We ran TASK on the oxygen interstitial (O_i) in the vicinity of the monolayer WS2/a-HfO2 interface (0.1 Å into the monolayer WS2 from interface 1, bonded to 1 S at charge 0, bonded to 1 H + 1 Hf at charge -2) (remark: one site in one model; one charge is only metastable; its depth differs with its charge; the same calculation in HSE06 missed its lab check) and found that its (0/-1) charge transition level above the VBM of monolayer WS2 is 1.99 eV.